Computed values

Within r2SCAN, CaPtZn2Ge (I4mm) is found to have a volume per atom of 19 A^3/atom. When SnSe (Pnma) is measured, the band gap is 0.9 eV (approximate). Within HSE06, alpha-SnSe (Pnma) is found to have a calculated energy band gap of 0.9 eV. Within BEEF-vdW, LiMg2Ga3 (Cmmm) (compare: mixture) is found to have an energy of formation ΔEf at the BEEF-vdW level of -0.181 eV/atom, a formation energy uncertainty from the BEEF-vdW ensemble of 0.044 eV/atom, a spread in the energy relative to the mixture of competing phases of 33 meV atom⁻¹ and an ensemble fraction with E < E(competing-phase mixture) of 50 %. Within r2SCAN, V3Re4Si (R-3m) is found to have a density ρ of 14.14 g/cm^3, an energy relative to competing phases of -2 meV atom⁻¹, an atomization energy per atom of 6.52 eV/atom and a N(EF) of 0.59 per eV per atom.